Simulation summary

At the r²SCAN level, MgLiSbO₄ (space group #122) shows a volumetric mass density of 4.63 g/cm3, a formation energy with respect to competing phases of 25 meV per atom and a cohesive energy E_c of 4.62 eV per atom.

At the r2SCAN+rVV10 level, the hydrogen interstitial (Hᵢ) in CdNaKTe₂ (space group #62) shows an interstitial hydrogen binding energy of -1.80 eV, a volume occupied by a single inserted H atom of 2.8 Å3 and a ΔM_tot of the cell on adding one H atom of 1 μB.

According to r2SCAN+rVV10, HgBaKS₂F(001) (space group #59) has a VBM depth below vacuum of 2.71 eV.

At the HSE level, SnCdCu₂Te₂Se₂ (space group #42) shows a computed direct band gap of 0.49 eV.

According to r²SCAN, ThCaN₂ (space group #166) has a volumetric mass density of 7.40 g/cm3, a formation energy with respect to competing phases of 14 meV per atom and a cohesive energy E_c of 6.03 eV per atom.

At the HSE level, BiAsO₃ (space group #14) shows a cell volume per atom of 16.3 Å³/atom.

At the r²SCAN level, La7Nb16N32 (space group Pm) shows a volumetric mass density of 6.91 g/cm3, a formation energy with respect to competing phases of 2 meV per atom, a cohesive energy E_c of 6.47 eV per atom and a density of states at the Fermi energy of 0.14 per eV per atom.

At the r2SCAN+rVV10 level, In₄Zn₄Pd₄IrLi₃(100) (space group #225) shows a surface formation energy of 1.29 J m⁻².

According to r²SCAN, Zr₂O₃Se(111) (space group #4) has a surface formation energy of 0.77 J m⁻².

According to HSEsol, SnHgCu₂Te₄ (space group #121) has a formation enthalpy of -0.25 eV per atom.

At the r²SCAN level, La₃CSb(110) (space group #127) shows a surface formation energy of 0.62 J m⁻².

According to r²SCAN, Th35N36 (space group P4/mmm) has a specific surface energy of the easiest face in its most favourable termination of 1.11 J m⁻² and a work function of the most stable termination of the lowest-energy surface of 2.32 eV.

According to r²SCAN, CoZr₂ (space group #140) has a magnetization M of 0.00 Bohr magnetons per atom.

According to r²SCAN, Be₂VC₂ (space group #164) has a bulk modulus B_0 of 239 GPa.

According to r²SCAN, CdCa₁₁O₁₂ (space group #123) has a magnetization M of 0.00 Bohr magnetons per atom.

According to r2SCAN+rVV10, Nb2CTeSe (space group P321) has a computed energy gap of 0.00 eV.

According to DD-RSH-CAM with spin-orbit coupling, AlAsO4 (space group P21/c) has a computed energy gap of 8.03 eV.

According to r²SCAN, ScCsO₂ (space group #194) has a bulk modulus B_0 of 103 GPa.

At the r²SCAN level, GaFe₃Sb (space group #187) shows a cell volume per atom of 15.1 Å³/atom.

According to r²SCAN, Si₂BAs (space group #122) has a volumetric mass density of 3.63 g/cm3, a formation energy with respect to competing phases of 20 meV per atom and a cohesive energy E_c of 4.69 eV per atom.

According to r²SCAN, copper dissolved at low concentration in FeTiB₆ (space group #31) has a solution energy of Cu of 1.37 eV, a copper solution energy E_sol at saturation of 1.37 eV, a ΔV per Cu atom of 0.2 Å3 and a heat of solution at saturation minus that from the element of 0.00 eV.

At the r²SCAN level, ZnV₄Si₇(001) (space group #15) shows an electron work function of 4.15 eV.

At the r2SCAN+rVV10 level, RuHg₁₀PbSe₄S₈(001) (space group #1) shows a surface formation energy of 0.36 J m⁻².

According to r2SCAN+rVV10, MgBeS2 (space group I-42d) has a cell volume per atom of 18.0 Å³/atom.